{"compound": "Sm3(BO3)S3", "space_group": "P-1, triclinic", "method": "r2SCAN meta-GGA", "F_vib including zero-point energy at 50 K [meV atom⁻¹]": 63, "F_vib including zero-point energy at 100 K [meV atom⁻¹]": 61, "F_vib including zero-point energy at 200 K [meV atom⁻¹]": 48, "F_vib including zero-point energy at 298 K [meV atom⁻¹]": 26, "F_vib including zero-point energy at 600 K [meV atom⁻¹]": -76, "F_vib including zero-point energy at 1000 K [meV atom⁻¹]": -268}
{"compound": "Sr2BN2F", "space_group": "Pnma, orthorhombic", "method": "r2SCAN meta-GGA", "F_vib including zero-point energy at 50 K [meV atom⁻¹]": 70, "F_vib including zero-point energy at 100 K [meV atom⁻¹]": 68, "F_vib including zero-point energy at 200 K [meV atom⁻¹]": 55, "F_vib including zero-point energy at 298 K [meV atom⁻¹]": 35, "F_vib including zero-point energy at 600 K [meV atom⁻¹]": -65, "F_vib including zero-point energy at 1000 K [meV atom⁻¹]": -252}
{"compound": "Ba3FeRu2O9", "space_group": "P6_3/mmc, hexagonal", "method": "r2SCAN+U", "F_vib including zero-point energy at 50 K [meV atom⁻¹]": 55, "F_vib including zero-point energy at 100 K [meV atom⁻¹]": 53, "F_vib including zero-point energy at 200 K [meV atom⁻¹]": 41, "F_vib including zero-point energy at 298 K [meV atom⁻¹]": 22, "F_vib including zero-point energy at 600 K [meV atom⁻¹]": -77, "F_vib including zero-point energy at 1000 K [meV atom⁻¹]": -266}
{"compound": "LuRhO3 perovskite", "method": "r2SCAN meta-GGA", "F_vib including zero-point energy at 50 K [meV atom⁻¹]": 64, "F_vib including zero-point energy at 100 K [meV atom⁻¹]": 62, "F_vib including zero-point energy at 200 K [meV atom⁻¹]": 52, "F_vib including zero-point energy at 298 K [meV atom⁻¹]": 34, "F_vib including zero-point energy at 600 K [meV atom⁻¹]": -57, "F_vib including zero-point energy at 1000 K [meV atom⁻¹]": -234}